Calculated properties

WS2, two-dimensional crystal, two monolayers stacked with a 180° twist, sulfur above tungsten
functional: DFT (LDA)
electron affinity (EA): 3.82 eV

InTe, two-dimensional crystal, two monolayers stacked with a 180° twist, tellurium above indium
functional: HSE03
electron affinity (EA): 3.93 eV

MoSTe, two-dimensional crystal
functional: DFT (LDA)
remark: doubtful
electron affinity (EA): 3.54 eV

SnS2, two-dimensional crystal, bilayer, parallel stacking, S over Sn
functional: DFT (LDA)
electron affinity (EA): 5.65 eV

WSe2, two-dimensional crystal
functional: rev-vdW-DF2
electron affinity (EA): 3.69 eV

WSSe, two-dimensional crystal, 180°-twisted bilayer with S in the hollow position
functional: DFT (LDA)
remark: doubtful
electron affinity (EA): 3.59 eV

MoSe2, two-dimensional crystal, double layer, interlayer rotation 180°, Se–Se eclipsed across the interface
functional: DFT-r2SCAN
electron affinity (EA): 3.97 eV

Bi2SeTe2, two-dimensional crystal
functional: PBE+D3
electron affinity (EA): 4.44 eV